Ba2 F2 Ge1 S3 (space group Pnma, No. 62)
functional: DFT (r2SCAN)
mean on-site interatomic force constant (IFC) for Ba: 95 N/m
mean on-site interatomic force constant (IFC) for Ge: 254 N/m
mean on-site interatomic force constant (IFC) for S: 123 N/m
mean on-site interatomic force constant (IFC) for F: 56 N/m

Ni2 O7 P1 V1 (space group Cm, No. 8)
functional: r²SCAN+U
maximum phonon wavenumber: 1175 cm⁻¹
highest zone-center longitudinal optical phonon frequency: 1175 cm⁻¹
average phonon frequency ⟨ω⟩: 440 cm⁻¹
Debye temperature Θ<sub>D</sub> based on the mean phonon frequency ⟨ω⟩: 845 K
widest gap in the phonon density of states: 132 cm⁻¹
ZPVE: 81.9 meV per atom

Cu1 S2 Sc1 (space group P3m1, No. 156)
functional: DFT (r2SCAN)
remark: signs depend on the cell's orientation
second-order nonlinear coefficient d<sub>33</sub>: 99.8 pm/V
second-order nonlinear coefficient d<sub>31</sub>: -23.3 pm/V
second-order nonlinear coefficient d<sub>22</sub>: 16.7 pm/V

ordered Mg<sub>0.25</sub>Hg<sub>0.25</sub>Zn<sub>0.5</sub>S (space group I-42m, No. 121)
functional: DFT (r2SCAN)
frequency of the highest polar LO mode: 400 cm⁻¹

Si2 Te3 (space group P-31m, No. 162), at T = 300 K
functional: r²SCAN+rVV10
κ<sub>L</sub> along a in a single 100 nm grain: 3.0 W/m·K
intragrain lattice thermal conductivity along b for a grain size of 100 nm: 3.0 W/m·K
lattice contribution to the thermal conductivity along c within one grain of size 100 nm: 0.59 W/m·K

delafossite CuAlO2 (space group R-3m), at 600 K
functional: DFT (r2SCAN)
phononic part of the thermal conductivity for heat flow along the crystallographic a axis: 24 W/m·K
b-axis lattice thermal conductivity: 24 W/m·K
lattice thermal conductivity along the c axis: 28 W/m·K

ordered Ge<sub>0.75</sub>Si<sub>0.25</sub>O<sub>2</sub> (space group P3<sub>2</sub>21, No. 154), n-type carriers
functional: HSE06 + spin-orbit coupling
maximum power factor per unit relaxation time (PF/τ) at 300 K: 2.8 ×10¹⁰ W/(m K² s)
maximum power factor per unit relaxation time (PF/τ) at 600 K: 7.7 ×10¹⁰ W/(m K² s)
maximum power factor per unit relaxation time (PF/τ) at 900 K: 14 ×10¹⁰ W/(m K² s)

Ca1 In2 Pt1 (space group Cmcm, No. 63)
functional: DFT (r2SCAN)
RMS atomic displacement (In, a axis, 298 K): 0.091 Å
rms displacement of In along the b axis at 298 K: 0.098 Å
√⟨u_c²⟩ of In at 298 K: 0.085 Å

As1 F3 O1 (space group P1, No. 1), n-type carriers
functional: HSE06 + spin-orbit coupling
maximum power factor per unit relaxation time (PF/τ) at 300 K: 3.8 ×10¹⁰ W/(m K² s)
maximum power factor per unit relaxation time (PF/τ) at 600 K: 10 ×10¹⁰ W/(m K² s)
maximum power factor per unit relaxation time (PF/τ) at 900 K: 19 ×10¹⁰ W/(m K² s)

Be1 Cr1 S7 Sm3 (space group P6<sub>3</sub>, No. 173)
functional: DFT (r2SCAN)
mean on-site interatomic force constant (IFC) for Sm: 126 N/m
mean on-site interatomic force constant (IFC) for Be: 124 N/m
mean on-site interatomic force constant (IFC) for Cr: 180 N/m
mean on-site interatomic force constant (IFC) for S: 123 N/m

C4 Hf1 Ta3 (space group Pm-3m, No. 221)
functional: PBEsol + spin-orbit coupling
energy below which phonons contribute half of the electrical resistivity at 77 K: 14 meV

As1 Au1 Si1 (space group C2, No. 5)
functional: DFT (r2SCAN)
frequency of the highest polar LO mode: 434 cm⁻¹

Ca1 In2 Te4 (space group I422, No. 97), at T = 300 K
functional: r²SCAN+rVV10
median mean free path of heat-carrying phonons: 5.1 nm
median v<sub>g</sub> (heat carriers): 1.5 km s⁻¹
median phonon scattering time for heat-carrying modes: 3.5 ps

Ir1 La1 O3 (space group Pnma, No. 62)
functional: DFT (r2SCAN)
vib. free energy (50 K): 57 meV per atom
vib. free energy (100 K): 55 meV per atom
vib. free energy (200 K): 44 meV per atom
vib. free energy (298 K): 24 meV per atom
vib. free energy (600 K): -74 meV per atom
vib. free energy (1000 K): -261 meV per atom

O13 Pb4 Sb3 Sc1 (space group R3m, No. 160)
functional: DFT (r2SCAN)
computed E<sub>gap</sub>: 1.82 eV

In1 S3 Y1 (space group P2<sub>1</sub>/m, No. 11)
functional: r²SCAN+rVV10
mean on-site interatomic force constant (IFC) for Y: 138 N/m
mean on-site interatomic force constant (IFC) for In: 148 N/m
mean on-site interatomic force constant (IFC) for S: 116 N/m

O3 Te1 (space group P6<sub>3</sub>22, No. 182), at T = 600 K
functional: DFT (r2SCAN)
v<sub>median</sub> of heat carriers along the axis of smallest κ: 2.8 km s⁻¹
median heat-carrier lifetime in the least thermally conductive direction: 18 ps

In1 Se3 Y1 (space group P3m1, No. 156), at T = 600 K
functional: r²SCAN+rVV10
percentage ratio of third-order to harmonic forces under classical thermal sampling: 28
Γ<sub>4ph</sub> as a percentage of Γ<sub>total</sub> for heat-carrying phonons: 18
percentage of κ<sub>lat</sub> carried by phonon coherences: 3

Cu2 Mg1 S1 Si1 Te3 (space group Cm, No. 8), at T = 600 K
functional: r²SCAN+rVV10
50% quantile of the κ<sub>L</sub>-weighted phonon frequency distribution: 30 cm⁻¹
90% quantile of the κ<sub>L</sub>-weighted phonon frequency distribution: 68 cm⁻¹

K<sub>2</sub>Mg(H<sub>2</sub>P<sub>2</sub>O<sub>7</sub>)<sub>2</sub>·2H<sub>2</sub>O (space group P-1, No. 2), valence-band holes
functional: r²SCAN + spin-orbit coupling
remark: The holes are so heavy that they may hop rather than move in bands, which the calculation assumes
thermoelectric power (TEP) at 300 K with doping of 1e+18 per cubic centimetre: 779 uV/K
thermoelectric power (TEP) at 300 K with doping of 1e+19 per cubic centimetre: 580 uV/K
thermoelectric power (TEP) at 300 K with doping of 1e+20 per cubic centimetre: 382 uV/K
thermoelectric power (TEP) at 300 K with doping of 1e+21 per cubic centimetre: 179 uV/K

Ba4Ta2WO12 (space group R3m), holes
functional: r²SCAN + spin-orbit coupling
remark: The holes are so heavy that they may hop rather than move in bands, which the calculation assumes
thermoelectric power (TEP) at 600 K with doping of 1e+18 per cubic centimetre: 835 uV/K
thermoelectric power (TEP) at 600 K with doping of 1e+19 per cubic centimetre: 637 uV/K
thermoelectric power (TEP) at 600 K with doping of 1e+20 per cubic centimetre: 438 uV/K
thermoelectric power (TEP) at 600 K with doping of 1e+21 per cubic centimetre: 238 uV/K

C12H22CaO14 (space group C2)
functional: r²SCAN+rVV10 and r²SCAN
highest longitudinal piezoelectric constant e: 0.16 C/m²
effective d<sub>33</sub> along the optimum direction: 6.5 pC/N
maximum longitudinal piezoelectric voltage coefficient: 179 mV m/N
maximum thickness-mode electromechanical coupling coefficient k_t²: 1.6 %
k²_max (thickness-shear mode): 2.6 %
maximum effective transverse piezoelectric coefficient e<sub>31</sub>,f: 0.12 C/m²

Cu4 Fe1 Ge2 S7 (space group C2, No. 5)
functional: r²SCAN and PBEsol+U
remark: signs depend on the cell's orientation
piezoelectric coefficient e14: -0.04 C/m²
piezoelectric coefficient e16: 0.04 C/m²
piezoelectric coefficient e21: 0.02 C/m²
piezoelectric coefficient e22: 0.03 C/m²
piezoelectric coefficient e23: 0.06 C/m²
piezoelectric coefficient e25: 0.01 C/m²

Hf1 In2 Mg1 O6 (space group R3, No. 146), at T = 300 K
functional: DFT (r2SCAN)
lattice component of thermal conductivity (κ<sub>l</sub>): 7.8 W/m·K
k<sub>L</sub> (no isotope scattering): 7.8 W/m·K
phonon thermal conductivity κ<sub>ph</sub> in grains of size 100 nm: 4.0 W/m·K
lattice contribution to the thermal diffusivity: 2.9 mm²/s
constant-volume heat capacity: 2.69 MJ/(m³ K)
heat-capacity-weighted anharmonic phonon linewidth as a percentage of frequency: 1.9

O6 Sb1 Sr2 Yb1 (space group P2<sub>1</sub>/c, No. 14), at T = 600 K
functional: DFT (r2SCAN)
κ<sub>L</sub> along a in a single 100 nm grain: 1.7 W/m·K
intragrain lattice thermal conductivity along b for a grain size of 100 nm: 1.6 W/m·K
lattice contribution to the thermal conductivity along c within one grain of size 100 nm: 1.7 W/m·K

Ru2SeS3 (space group P21), Se 3d5/2 core level
functional: hybrid DFT (HSE06)
binding energy with respect to the top of the valence band: 53.30 eV

CuInSnS<sub>4</sub> thiospinel (space group Imma, No. 74)
functional: DFT (r2SCAN)
nearest-neighbour Cu–S distance: 2.30 Å
nearest-neighbour Sn–S distance: 2.56 Å
nearest-neighbour In–S distance: 2.60 Å

Cu1 In1 S1 Te1 (space group I2<sub>1</sub>2<sub>1</sub>2<sub>1</sub>, No. 24)
functional: r²SCAN + spin-orbit coupling
remark: The undoped crystal's own electrons and holes change the coefficient by 10 μV/K or more up to 10¹⁸ per cm³ at 300 K, up to 10¹⁹ at 600 K and up to 10²⁰ at 900 K, and the second set's often at heavier doping and lower temperature too. Those values, of which some even have their sign reversed, hang on the gap, and on giving electrons and holes the same relaxation time. r2SCAN usually makes a gap too narrow. HSE06 gives these bands a gap of 0.71 eV
intrinsic electrical conductivity divided by the relaxation time at 300 K: 0.041 ×10¹⁸ per Ω m s
intrinsic electrical conductivity divided by the relaxation time at 600 K: 0.48 ×10¹⁸ per Ω m s
intrinsic electrical conductivity divided by the relaxation time at 900 K: 1.4 ×10¹⁸ per Ω m s

Cu2 Ge1 S3 Te1 Zn1 (space group Cm, No. 8)
functional: DFT (r2SCAN)
stiffness matrix element C<sub>11</sub>: 132 GPa
stiffness matrix element C<sub>12</sub>: 33.6 GPa
stiffness matrix element C<sub>13</sub>: 59.5 GPa
stiffness matrix element C<sub>22</sub>: 118 GPa
stiffness matrix element C<sub>23</sub>: 60.4 GPa
stiffness matrix element C<sub>33</sub>: 102 GPa

Ca1 Co1 La1 Nb1 O6 (space group Pc, No. 7), at T = 600 K
functional: r²SCAN+U
phononic part of the thermal conductivity for heat flow along the crystallographic a axis: 1.9 W/m·K
b-axis lattice thermal conductivity: 1.7 W/m·K
lattice thermal conductivity along the c axis: 1.9 W/m·K

Er2MgGe2 (space group P4/mbm)
functional: DFT (r2SCAN)
resistivity ρ at 300 K: 32.0 μΩ·cm

In1 Sb1 Se1 (space group Cm, No. 8)
functional: r²SCAN + spin-orbit coupling
Seebeck coefficient S of the undoped material at 600 K: -421 uV/K
Seebeck coefficient S of the undoped material at 900 K: -317 uV/K